Calculated properties

| crystal | case | method | remark | C_Q (e²qQ/h) of ⁶⁷Zn [MHz] |
|---|---|---|---|---|
| a-In-Zn-O (cation ratio In:Zn = 1:2) | Zn atom (bonded to 4 O; 3.22 Å from the defect) at an O vacancy (charge +2; the missing O was bonded to 3 In and 1 Zn; nearest metals In at 2.2 Å, Zn at 2.2 Å, In at 2.5 Å, In at 2.5 Å and Zn at 3.2 Å) | LAK on r²SCAN geometries | such values missed their lab check; a learned potential made the glass; includes a lasting rearrangement of the glass | 25.1 |